## 4H-SiC (space group P6₃mc) in which S replaces 2.78% of the C atoms (1.3×10²¹ cm⁻³), neutral charge state, periodic dopant images, hexagonal site coordinated by 4 Si, cell held at the pristine r2SCAN lattice, point symmetry m (Cs), SOC neglected
TASK on r2SCAN geometries results
remark: not checked against measurements
calculated band gap Eg of the undoped host: 2.955 eV